First-principles data

compound  system  method  result
gaseous La(OMe)  name: methoxolanthanum  ωB97X-D3(BJ)  charge on the La atom from Hirshfeld population analysis (HPA) 0.28 e; Hirshfeld (stockholder) charge of coordinated methoxide -0.28 e
gaseous LaH2(OH)⁻  doublet, anion of: dihydrido(hydroxo)lanthanum  ωB97X-D3(BJ)  charge on the La atom from Hirshfeld population analysis (HPA) 0.02 e; Hirshfeld charge on each terminal H atom bonded to the central La -0.32 e; sum of Hirshfeld atomic charges over the OH ligand -0.37 e; Hirshfeld spin density on La 0.97; spin population (Hirshfeld) of each terminal hydrogen attached to the central lanthanum 0.01; OH ligand Hirshfeld spin population 0.01